Relaxed structures from a DFT study of N on Se's site at the Zn core of the 30° Shockley partial in ZnSe (F-43m)

They can include metastable forms and reference structures, such as a clean host or a free molecule. Learned potentials proposed many of the starting structures, and made any amorphous part.

The defect in the dipole's cell (NSe287Zn288, charge -1), relaxed in r2SCAN:
576
Lattice="21.4935 -19.6491 0.9503 20.2659 19.6491 -1.1305 0 0 16.0278" pbc="T T T"
Se 11.006 9.381 -0.54
Zn 27.252 10.247 -0.524
Se 27.241 12.679 -0.484
Se 15.693 6.115 -0.379
Se 22.675 6.134 -0.352
Zn 24.976 6.968 -0.426
Se 17.989 9.387 -0.378
Se 24.944 9.411 -0.432
Zn 13.327 10.192 -0.443
Zn 20.306 10.209 -0.377
Se 13.348 12.67 -0.445
Se 20.314 12.664 -0.354
Zn 15.68 13.47 -0.366
Zn 22.633 13.498 -0.387
Zn 22.745 3.686 -0.269
Zn 18.007 6.927 -0.346
Se 22.663 15.947 -0.318
Zn 18.063 16.764 -0.271
Se 25.273 -0.407 -0.075
Zn 20.622 0.41 -0.086
Zn 13.696 0.389 -0.033
Se 16.169 -3.694 0.146
Zn 18.455 -2.865 0.083
Zn 25.444 -2.861 0.114
Se 30.207 -3.611 0.222
Se 13.921 -6.975 0.329
Zn 30.185 -6.111 0.317
Zn 11.547 -2.867 0.288
Zn 9.294 -6.152 0.541
Se 9.274 -3.734 0.614
Zn 32.555 -2.9 0.577
Se 37.22 -3.714 0.655
Zn 4.724 -2.857 0.748
Se 39.666 -0.423 0.804
Zn 37.382 0.421 0.847
Se 4.799 -0.405 0.855
Se 32.777 -0.422 0.866
Zn 9.39 0.277 1.049
Zn 2.533 0.426 0.952
Se 37.532 2.869 1.036
Zn 5.114 3.674 1.192
Zn 33.052 3.769 1.199
Se 30.723 3.035 1.327
Se 33.056 6.199 1.263
Zn 30.746 0.681 1.373
Se 9.816 2.762 1.366
Zn 7.514 6.898 1.397
Zn 28.452 6.967 1.404
Se 12.165 6.047 1.534
Se 28.422 9.409 1.452
Zn 26.091 13.503 1.534
Zn 12.174 3.536 1.59
Zn 26.233 3.715 1.601
Se 26.149 6.152 1.574
Zn 14.48 6.887 1.611
Zn 21.5 6.945 1.65
Se 14.49 9.366 1.569
Se 21.47 9.395 1.625
Zn 16.812 10.185 1.622
Zn 23.782 10.224 1.578
Se 16.834 12.651 1.638
Se 23.775 12.668 1.608
Se 16.964 2.852 1.726
Se 23.945 2.867 1.73
Zn 19.263 3.669 1.746
Se 19.193 6.124 1.664
Zn 19.159 13.477 1.654
Se 19.203 15.935 1.723
Zn 21.533 16.776 1.7
Se 21.803 -0.413 1.932
Se 28.711 -0.401 1.915
Zn 17.153 0.4 1.915
Zn 24.086 0.424 1.907
Se 14.885 -0.426 1.972
Se 24.241 -16.767 2.106
Zn 19.598 -15.951 2.125
Se 19.638 -3.68 2.095
Se 26.646 -3.671 2.142
Zn 14.976 -2.871 2.138
Zn 21.939 -2.864 2.08
Se 19.687 -13.498 2.206
Se 26.655 -13.504 2.223
Zn 22.012 -12.677 2.188
Se 22.037 -10.217 2.209
Zn 17.409 -9.394 2.249
Zn 24.36 -9.408 2.225
Se 17.388 -6.949 2.228
Se 24.356 -6.944 2.189
Zn 19.691 -6.13 2.178
Zn 26.677 -6.143 2.233
Zn 28.967 -2.871 2.183
Zn 15.101 -12.652 2.292
Se 29.016 -10.26 2.313
Se 15.102 -10.216 2.329
Se 31.35 -6.95 2.342
Zn 12.75 -6.142 2.333
Se 12.707 -3.721 2.285
Zn 31.335 -9.44 2.398
Zn 10.461 -9.399 2.478
Se 10.447 -6.974 2.528
Zn 33.686 -6.178 2.513
Se 33.732 -3.702 2.582
Zn 8.134 -2.828 2.628
Se 5.828 -3.715 2.735
Zn 36.081 -2.899 2.669
Se 36.228 -0.435 2.85
Zn 40.841 0.418 2.816
Se 1.365 -0.413 2.946
Zn 6.011 0.364 2.866
Zn 33.981 0.464 2.884
Se 8.222 -0.467 2.977
Zn 36.453 3.711 3.073
Se 6.256 2.839 3.197
Se 34.132 2.888 3.19
Zn 31.917 7.013 3.282
Zn 8.659 3.503 3.382
Zn 29.582 3.799 3.394
Se 8.668 6.033 3.405
Se 29.601 6.213 3.431
Zn 10.985 6.876 3.515
Se 11 9.368 3.465
Zn 27.259 10.231 3.47
Se 27.245 12.666 3.517
Se 13.438 2.801 3.634
Se 15.69 6.108 3.626
Zn 24.98 6.963 3.584
Se 17.988 9.384 3.629
Se 24.948 9.405 3.572
Zn 13.324 10.178 3.566
Zn 20.305 10.207 3.631
Se 13.35 12.654 3.572
Zn 15.68 13.463 3.644
Zn 22.632 13.496 3.621
Se 27.351 2.885 3.652
Zn 15.734 3.64 3.704
Zn 22.759 3.683 3.727
Se 22.679 6.13 3.654
Zn 18.004 6.923 3.66
Se 20.312 12.663 3.654
Se 22.661 15.945 3.693
Zn 18.067 16.76 3.738
Se 20.463 2.858 3.759
Se 11.445 -0.512 3.86
Se 18.335 -0.414 3.937
Se 25.257 -0.423 3.934
Zn 20.619 0.409 3.919
Zn 27.506 0.463 3.894
Zn 13.654 0.324 3.979
Se 20.745 -16.775 4.121
Zn 23.086 -15.953 4.11
Se 16.16 -3.685 4.15
Se 23.125 -3.682 4.099
Zn 18.45 -2.863 4.088
Zn 25.435 -2.879 4.123
Se 23.162 -13.492 4.188
Zn 18.553 -12.669 4.22
Zn 25.497 -12.687 4.22
Se 18.565 -10.219 4.247
Se 25.525 -10.218 4.234
Zn 20.879 -9.402 4.215
Se 20.864 -6.948 4.185
Zn 16.213 -6.127 4.232
Zn 23.176 -6.14 4.185
Se 30.203 -3.626 4.233
Se 16.238 -13.495 4.284
Zn 13.941 -9.395 4.339
Zn 27.856 -9.423 4.3
Se 13.917 -6.963 4.333
Se 27.863 -6.942 4.252
Zn 30.186 -6.125 4.328
Zn 11.565 -2.847 4.326
Se 11.629 -10.208 4.467
Zn 9.29 -6.14 4.551
Se 9.273 -3.729 4.611
Zn 32.553 -2.91 4.583
Se 37.224 -3.721 4.67
Zn 4.723 -2.859 4.76
Se 39.68 -0.427 4.813
Se 4.798 -0.407 4.879
Se 32.771 -0.421 4.871
Zn 37.401 0.417 4.867
Zn 2.531 0.424 4.964
Se 37.565 2.864 5.069
Zn 5.099 3.676 5.185
Zn 33.066 3.787 5.22
Se 33.062 6.206 5.28
Zn 30.744 0.674 5.407
Se 9.897 2.768 5.439
Se 30.738 3.036 5.447
Zn 7.506 6.908 5.374
Se 12.183 6.09 5.541
Zn 28.434 7.003 5.457
Se 28.417 9.432 5.472
Zn 26.102 13.499 5.536
Zn 12.207 3.606 5.588
Se 26.145 6.15 5.59
Zn 14.5 6.905 5.617
Se 14.496 9.379 5.581
Se 21.475 9.394 5.631
Zn 16.818 10.191 5.629
Zn 23.788 10.224 5.585
Se 16.835 12.655 5.649
Se 23.783 12.669 5.613
Se 16.966 2.854 5.729
Zn 26.192 3.714 5.662
Se 19.195 6.123 5.671
Zn 21.504 6.942 5.658
Zn 19.16 13.479 5.662
Se 19.201 15.936 5.735
Zn 21.53 16.777 5.708
Zn 10.273 0.277 5.768
Se 23.92 2.857 5.75
Zn 19.27 3.668 5.753
Se 21.796 -0.418 5.939
Se 28.71 -0.409 5.936
Zn 17.157 0.404 5.929
Zn 24.078 0.414 5.92
Se 14.889 -0.428 5.99
Se 24.23 -16.768 6.113
Zn 19.624 -15.949 6.142
Se 19.633 -3.682 6.101
Zn 21.932 -2.869 6.088
Se 19.694 -13.496 6.217
Se 26.649 -13.503 6.225
Zn 22.018 -12.676 6.198
Se 22.04 -10.217 6.219
Zn 24.362 -9.411 6.235
Se 17.385 -6.949 6.233
Se 24.355 -6.946 6.198
Zn 19.689 -6.132 6.185
Zn 26.676 -6.149 6.244
Se 26.641 -3.676 6.151
Zn 14.987 -2.869 6.157
Zn 28.965 -2.888 6.195
Zn 15.114 -12.648 6.301
Se 29.013 -10.255 6.313
Se 15.101 -10.213 6.334
Zn 17.41 -9.393 6.255
Se 12.72 -3.732 6.304
Zn 31.337 -9.445 6.404
Se 31.35 -6.955 6.352
Zn 12.754 -6.154 6.35
Zn 10.466 -9.402 6.488
Se 10.449 -6.976 6.532
Zn 33.685 -6.178 6.522
Se 33.728 -3.7 6.592
Zn 8.165 -2.862 6.646
Se 5.845 -3.711 6.741
Zn 36.079 -2.899 6.678
Zn 40.839 0.42 6.831
Se 8.212 -0.441 6.905
Se 36.226 -0.434 6.857
Zn 5.978 0.439 6.874
Zn 33.979 0.466 6.905
Se 1.36 -0.413 6.956
Zn 36.454 3.711 7.091
Se 6.269 2.883 7.193
Se 34.132 2.889 7.208
Zn 31.916 7.012 7.313
Zn 8.669 3.621 7.369
Se 8.662 6.104 7.4
Zn 29.585 3.803 7.531
Se 29.6 6.215 7.458
Zn 10.998 6.889 7.53
Se 11.004 9.38 7.477
Zn 27.258 10.234 7.498
Se 27.244 12.669 7.53
Se 13.45 2.831 7.638
Se 15.694 6.114 7.635
Zn 24.979 6.962 7.605
Se 17.99 9.386 7.635
Se 24.948 9.404 7.583
Zn 13.326 10.19 7.578
Zn 20.307 10.208 7.636
Se 13.347 12.667 7.587
Zn 22.634 13.496 7.626
Se 27.35 2.883 7.681
Zn 15.755 3.65 7.714
Se 22.68 6.129 7.665
Zn 18.008 6.926 7.668
Se 20.314 12.662 7.659
Zn 15.679 13.468 7.654
Se 22.664 15.945 7.696
Zn 18.062 16.764 7.748
Se 20.465 2.858 7.773
Zn 22.762 3.681 7.759
Se 11.453 -0.465 7.938
Se 18.343 -0.415 7.946
Se 25.254 -0.424 7.943
Zn 20.626 0.41 7.933
Zn 27.504 0.461 7.926
Zn 13.696 0.389 7.981
Se 20.748 -16.775 8.145
Zn 23.088 -15.952 8.126
Se 23.121 -3.682 8.106
Zn 18.456 -2.864 8.099
Zn 25.43 -2.879 8.133
Se 23.166 -13.492 8.199
Zn 18.552 -12.669 8.229
Zn 25.503 -12.691 8.231
Se 25.526 -10.221 8.244
Zn 20.877 -9.402 8.222
Se 20.861 -6.948 8.193
Zn 16.216 -6.132 8.241
Zn 23.173 -6.14 8.193
Se 16.169 -3.691 8.161
Se 30.202 -3.626 8.242
Se 16.237 -13.494 8.295
Se 18.564 -10.219 8.254
Zn 27.859 -9.433 8.312
Se 13.921 -6.97 8.345
Se 27.864 -6.949 8.261
Zn 30.184 -6.123 8.336
Zn 11.547 -2.868 8.303
Zn 13.942 -9.401 8.352
Se 11.628 -10.209 8.478
Zn 9.295 -6.155 8.556
Se 9.274 -3.737 8.627
Zn 32.551 -2.895 8.594
Se 37.219 -3.716 8.683
Zn 4.725 -2.859 8.76
Se 39.669 -0.424 8.824
Se 4.8 -0.407 8.869
Se 32.767 -0.414 8.882
Zn 37.387 0.422 8.883
Zn 2.534 0.426 8.967
Zn 9.39 0.277 9.063
Se 37.54 2.868 9.1
Zn 5.115 3.674 9.207
Zn 33.054 3.763 9.256
Se 33.056 6.195 9.299
Zn 30.749 0.69 9.44
Se 9.817 2.762 9.379
Zn 7.514 6.899 9.412
Se 12.165 6.047 9.549
Zn 28.446 6.977 9.505
Se 28.42 9.415 9.49
Zn 26.092 13.502 9.545
Se 30.732 3.043 9.561
Zn 12.174 3.536 9.603
Se 26.147 6.148 9.607
Zn 14.481 6.886 9.625
Se 14.492 9.365 9.587
Se 21.471 9.394 9.638
Zn 16.814 10.185 9.636
Zn 23.782 10.223 9.593
Se 23.776 12.667 9.62
Se 16.965 2.852 9.739
Zn 26.241 3.713 9.723
Se 19.194 6.123 9.677
Zn 21.501 6.943 9.666
Se 16.836 12.651 9.655
Zn 19.161 13.477 9.668
Se 19.205 15.935 9.74
Zn 21.534 16.776 9.714
Se 23.95 2.863 9.773
Zn 19.265 3.668 9.76
Zn 17.154 0.4 9.93
Zn 24.092 0.42 9.941
Se 14.885 -0.426 9.986
Se 21.807 -0.413 9.951
Se 28.708 -0.401 9.951
Se 24.242 -16.768 10.121
Se 19.638 -3.68 10.112
Zn 21.938 -2.865 10.1
Zn 19.602 -15.951 10.159
Se 19.689 -13.497 10.227
Se 26.655 -13.504 10.239
Zn 22.013 -12.677 10.205
Se 22.037 -10.218 10.226
Zn 24.359 -9.409 10.241
Se 17.387 -6.949 10.244
Se 24.354 -6.945 10.205
Zn 19.691 -6.131 10.195
Zn 26.674 -6.144 10.248
Se 26.638 -3.673 10.156
Zn 14.976 -2.871 10.154
Zn 28.958 -2.873 10.197
Zn 15.101 -12.654 10.314
Se 29.016 -10.258 10.331
Se 15.102 -10.217 10.344
Zn 17.409 -9.394 10.265
Se 12.707 -3.72 10.3
Zn 31.335 -9.436 10.415
Se 31.349 -6.946 10.363
Zn 12.75 -6.142 10.351
Zn 10.461 -9.4 10.5
Se 10.448 -6.974 10.543
Zn 33.679 -6.153 10.536
Se 33.712 -3.672 10.616
Zn 8.135 -2.829 10.641
Se 5.829 -3.716 10.747
Zn 36.066 -2.887 10.687
Zn 40.843 0.418 10.836
Se 36.201 -0.424 10.868
Zn 6.012 0.365 10.879
Zn 33.957 0.502 10.946
Se 8.223 -0.467 10.99
Se 1.366 -0.413 10.961
Zn 36.379 3.703 11.119
Se 6.259 2.84 11.21
Se 34.055 2.911 11.288
Zn 31.894 7.009 11.335
Zn 8.661 3.504 11.396
Se 8.67 6.035 11.419
Se 29.609 6.152 11.489
Zn 10.986 6.878 11.529
Se 11.002 9.372 11.48
Zn 27.252 10.246 11.496
Se 27.241 12.677 11.534
Se 13.437 2.801 11.647
Se 15.69 6.107 11.639
Zn 24.976 6.966 11.616
Se 17.989 9.384 11.642
Se 24.944 9.409 11.589
Zn 13.324 10.186 11.58
Zn 20.306 10.208 11.643
Se 13.35 12.664 11.585
Zn 22.634 13.497 11.633
Se 27.435 2.907 11.724
Zn 15.733 3.64 11.715
Se 22.675 6.132 11.671
Zn 18.004 6.923 11.672
Se 20.314 12.662 11.666
Zn 15.681 13.47 11.657
Se 22.664 15.946 11.705
Se 20.456 2.857 11.777
Zn 22.75 3.684 11.755
Zn 18.064 16.763 11.751
Se 11.444 -0.511 11.874
Zn 20.618 0.409 11.937
Zn 29.772 3.722 11.884
Se 18.335 -0.415 11.952
Se 25.282 -0.411 11.958
Zn 13.654 0.325 11.993
Zn 27.535 0.488 11.966
Se 20.753 -16.777 12.146
Zn 23.091 -15.951 12.128
Se 23.133 -3.676 12.116
Zn 18.449 -2.864 12.105
Zn 25.443 -2.865 12.145
Se 23.165 -13.49 12.205
Zn 18.541 -12.674 12.238
Zn 25.499 -12.683 12.236
Se 25.527 -10.213 12.25
Zn 20.876 -9.402 12.23
Se 20.866 -6.947 12.201
Zn 16.212 -6.13 12.248
Zn 23.178 -6.135 12.202
Se 16.16 -3.688 12.165
Se 30.193 -3.607 12.245
Se 16.226 -13.501 12.304
Se 18.562 -10.223 12.263
Zn 27.857 -9.414 12.316
Se 13.917 -6.968 12.348
Se 27.864 -6.933 12.267
Zn 30.184 -6.105 12.345
Zn 11.565 -2.846 12.341
Zn 13.938 -9.402 12.359
Se 11.626 -10.211 12.484
Zn 9.29 -6.138 12.566
Se 9.273 -3.726 12.625
Zn 32.515 -2.808 12.6
Se 37.22 -3.715 12.682
Zn 4.724 -2.858 12.772
Se 39.67 -0.425 12.827
Se 4.8 -0.406 12.892
Se 32.636 -0.308 12.884
Zn 37.387 0.419 12.878
Zn 2.533 0.425 12.978
Se 37.553 2.864 13.083
Zn 5.104 3.679 13.199
Zn 32.596 3.691 13.298
Se 33.019 6.131 13.299
Zn 30.741 1.155 13.421
N 30.746 3.051 13.444
Zn 7.509 6.913 13.388
Se 9.898 2.769 13.452
Zn 28.45 7.014 13.475
Se 28.414 9.442 13.488
Zn 12.207 3.607 13.601
Se 12.184 6.091 13.554
Se 26.149 6.152 13.605
Zn 14.501 6.906 13.63
Se 14.498 9.379 13.591
Se 21.471 9.397 13.645
Zn 16.82 10.192 13.642
Zn 23.783 10.229 13.599
Se 23.781 12.674 13.628
Zn 26.099 13.508 13.552
Se 16.959 2.853 13.742
Zn 26.201 3.703 13.693
Se 19.19 6.124 13.684
Zn 21.498 6.945 13.672
Se 16.838 12.656 13.659
Zn 19.162 13.48 13.675
Se 19.203 15.936 13.745
Zn 21.531 16.777 13.721
Zn 10.274 0.278 13.782
Se 23.921 2.862 13.767
Zn 19.26 3.669 13.765
Zn 17.154 0.403 13.942
Zn 24.082 0.419 13.935
Se 14.888 -0.429 14.004
Se 21.799 -0.417 13.953
Se 28.838 -0.294 13.956
Se 24.236 -16.767 14.128
Se 19.635 -3.685 14.115
Zn 21.935 -2.868 14.103
Zn 19.611 -15.948 14.156
Se 19.692 -13.495 14.231
Se 26.653 -13.5 14.239
Zn 22.016 -12.672 14.211
Se 22.044 -10.212 14.233
Zn 24.366 -9.397 14.249
Se 17.381 -6.96 14.247
Se 24.369 -6.929 14.212
Zn 19.685 -6.136 14.199
Se 26.678 -3.633 14.166
Zn 14.986 -2.87 14.171
Zn 28.997 -2.788 14.202
Zn 15.061 -12.693 14.315
Se 15.086 -10.244 14.348
Se 29.016 -10.249 14.327
Zn 17.392 -9.409 14.269
Zn 26.69 -6.113 14.257
Se 12.719 -3.733 14.317
Zn 31.339 -9.436 14.418
Se 31.351 -6.945 14.364
Zn 12.754 -6.154 14.364
Zn 10.463 -9.399 14.502
Se 10.449 -6.973 14.546
Zn 33.681 -6.149 14.524
Se 33.715 -3.665 14.582
Zn 8.165 -2.86 14.66
Zn 36.071 -2.884 14.685
Se 5.844 -3.704 14.756
Zn 40.838 0.419 14.839
Se 8.213 -0.439 14.919
Se 36.195 -0.421 14.862
Zn 5.979 0.44 14.888
Zn 33.938 0.482 14.88
Se 1.359 -0.412 14.968
Zn 29.806 3.691 15.046
Zn 36.38 3.707 15.07
Se 6.27 2.884 15.207
Se 34.049 2.904 15.159
Zn 31.892 7.014 15.29
Zn 8.67 3.622 15.383
Se 8.664 6.105 15.413
Se 29.617 6.135 15.424
Zn 10.999 6.889 15.543
Se 27.462 2.927 15.648
Se 13.448 2.831 15.653
Zn 15.753 3.651 15.729
Se 20.452 2.858 15.783
Zn 27.514 0.509 15.875
Se 11.453 -0.465 15.953
Se 18.34 -0.416 15.958
Se 20.751 -16.776 16.15
Zn 23.09 -15.95 16.136
Se 23.133 -3.674 16.119
Se 23.167 -13.49 16.211
Zn 18.54 -12.674 16.239
Zn 25.504 -12.687 16.243
Zn 20.875 -9.401 16.234
Se 20.865 -6.946 16.206
Zn 23.177 -6.133 16.205
Se 16.224 -13.499 16.304
Se 18.56 -10.222 16.267
Se 25.528 -10.216 16.256
Zn 27.861 -9.426 16.323
Se 27.866 -6.94 16.273
Zn 16.215 -6.135 16.253
Zn 13.939 -9.407 16.36
Se 11.626 -10.208 16.49
